Computed values

1. a-SiO₂ surface with OH coverage of 4.1 nm⁻², etch step (*O)Si(OH)3 + H2O(g) + H2O(g) → *OH + H2O(g) + Si(OH)4(g) (H2O breaking the last Si-O back bond, with a second H2O as the proton's relay; once the site has reacted with 2 H2O), initial d(Si-O) = 1.61, 1.61, 1.63, 1.65 Å at the reacting Si, 1.63 Å bond broken, cell area 1.45 nm²: HSE06-D3(BJ)//r²SCAN+rVV10 with a CCSD(T) cluster correction (remark: r2SCAN+rVV10 missed its lab check on barriers; a higher saddle may lie on the way; one patch of a glass that a learned potential made; one site of one small amorphous model; the surface is metastable, as it has a lower form) ΔE‡ relative to the adsorbed reactants 1.82 eV, transition-state energy relative to the separated reactants 0.53 eV, Ea,rev (from adsorbed products) 1.22 eV, overall activation barrier including desorption (largest uphill energy difference from any state to a later one) 2.05 eV
2. bare C54-TiSi2(001), etch step ClF3(g) → ClF (near the surface, with no covalent bond to it) + F (on 1 Si and 1 Ti) + F (on 1 Ti) (ClF3 breaking its Cl-F bond), surface area of 1.57 nm² per cell: r²SCAN+rVV10 (remark: not checked against measurements; no saddle was found; the surface is metastable, as it has a lower form) activation energy from the initial state 0.00 eV
3. amorphous Si3N4 with 4.3 F and 4.3 NH per nm², etch step (*N)SiF3 + H(g) → *NH + SiF3(g) (H• breaking the last Si-N back bond, from the N side; once the site has reacted with 2 HF), at a site with one Si that starts bonded to F at 1.57, F at 1.58, F at 1.58 and N at 1.67 Å, whose 1.67 Å bond breaks, 1.16 nm² cell: r²SCAN+rVV10 (remark: this method missed its lab check on barriers; a lower path may exist; its edge-sharing tetrahedra may be unusually reactive; one patch of a glass that a learned potential made; one site of one small amorphous model; semilocal DFT tends to lower or remove radicals' barriers; the surface is metastable, as it has a lower form) ΔE‡ relative to the adsorbed reactants 1.21 eV, transition-state energy relative to the separated reactants 1.11 eV, Ea,rev (from adsorbed products) 1.35 eV, overall activation barrier including desorption (largest uphill energy difference from any state to a later one) 1.21 eV
4. unpassivated Ge(100) p(2×2) surface with buckled dimers, reaction HfCl3* → HfCl2* + Cl* (further dissociation; following HfCl4 → HfCl3* + Cl*; the grafted Hf is bonded to two Ge of the surface), A = 1.28 nm² per surface cell: rev-vdW-DF2//r²SCAN+rVV10 (remark: not checked against measurements) energy barrier 1.51 eV
5. Si(100)-(2×1):H with one H per dimer atom, reaction Si-H* + Mo(MeCp)(CO)2(NO) → Si-Mo(CO)2(NO)* + MeCpH (Mo(MeCp)(CO)2(NO) = dicarbonyl(methylcyclopentadienyl)(nitrosyl)molybdenum), A = 1.18 nm² per cell: ωB97M-V//r²SCAN+rVV10 (remark: r2SCAN+rVV10 missed its lab check on barriers) transition-state energy relative to the adsorbed state 2.51 eV, transition-state energy relative to the separated reactants 1.80 eV
6. clean Si(001)-2×1 at an in-plane strain of −1.5%, reaction Ge (adatom) + Si (top layer) → Ge (top layer) + Si (adatom) (an adatom's exchange into the top layer), A = 2.29 nm² per surface cell: HSE06-D3(BJ)//r²SCAN+rVV10 (remark: not checked against measurements; a bare dimer is flat rather than buckled in some state; a spin crossing wasn't calculated; its electronic state is in doubt) energy barrier 1.40 eV, backward reaction barrier 1.11 eV
7. AlN(101̄0) with NH₂ on every surface Al and H on every surface N, one per atom, reaction N-AlEt2* + N2H4 → N-AlEt(NHNH2)* + C2H6 (co-reactant's ligand exchange; following N-H* + AlEt3 → N-AlEt2* + C2H6; the grafted Al is bonded to one N and one NH2 of the surface), A = 0.93 nm² per surface cell: r²SCAN+rVV10 (remark: this method missed its lab check on barriers) forward reaction barrier from the adsorbed state 1.38 eV, transition-state energy relative to the separated reactants 0.84 eV, Ea,rev (from adsorbed products) 2.00 eV
8. otherwise clean GaN(101̄0) surface, reaction CH3* + H* → CH2* + H2(g) (elimination from an adsorbed fragment; the group's H leaves with the other site's H) at two bonded surface atoms (Ga-CH3 and N-H), A = 1.32 nm² per surface cell: RPBE//r²SCAN+rVV10 (remark: not checked against measurements) energy barrier 4.38 eV
9. W (110), bare, reaction Hf(OiPr)4 → C12H27HfO4* + H* (by C-H scission; Hf(OiPr)4 = tetraisopropoxohafnium), A = 1.48 nm² per cell: optB88-vdW//r²SCAN+rVV10 (remark: r2SCAN+rVV10 missed its lab check on barriers) transition-state energy relative to the adsorbed state 0.70 eV, transition-state energy relative to the separated reactants -2.87 eV
10. bare Mo(110), reaction HfCp(OMe)3 → Hf(C5H5)(OMe)2* + OMe* (HfCp(OMe)3 = (cyclopentadienyl)trimethoxohafnium), 1.12 nm² cell: r²SCAN+rVV10 (remark: this method missed its lab check on barriers) transition-state energy relative to the adsorbed state 0.50 eV, transition-state energy relative to the separated reactants -2.84 eV
11. Ru (0001), bare, reaction RuO4 → RuO3* + O* at a full inhibitor layer of N,N-dimethylaniline (bound by PhNMe2 → C8H10N* + ½ H2; 1.9 per nm²), A = 1.57 nm² per cell: rev-vdW-DF2//r²SCAN+rVV10 (remark: not checked against measurements; from a constrained structure, not a true saddle; its electronic state is in doubt; other bonds change too; the inhibitors move aside, over an unknown barrier) transition-state energy relative to the adsorbed state 0.09 eV
12. clean TiN(100), reaction Mo(PhEt)2 → C16H19Mo* + H* (by C-H scission, on the surface's metal atoms; Mo(PhEt)2 = bis(ethylbenzene)molybdenum) at a full inhibitor layer of 3-hexyne (bound by hexyne → C6H9* + ½ H2; 2.8 per nm²), less one molecule per cell,, A = 1.78 nm² per cell: optB88-vdW//r²SCAN+rVV10 (remark: not checked against measurements; an unconfirmed saddle) transition-state energy relative to the adsorbed state 1.53 eV
13. OH-containing amorphous SiO₂ (OH/Si molar ratio 1/6, cell composition Si₃₆O₇₅H₆), reaction Si-OH + NH3 → Si-NH2 + H2O of one molecule with one Si-OH bond, for cleavage of one 1.62 Å bond chosen for its low final-state energy, with attack on Si bound to 4 O and the leaving-group O joining 1 H and 1 Si at 114°: r²SCAN on r²SCAN+rVV10 geometries (remark: barely checked against measurements; the glass is a bond-switching model; other bonds change too; probably about 0.2 eV too low, to judge by coupled cluster on molecules; the highest of 2 saddles; includes the molecule's move from another atom, where it may react more easily) reaction barrier measured from the molecule's most stable state beside the bond 1.71 eV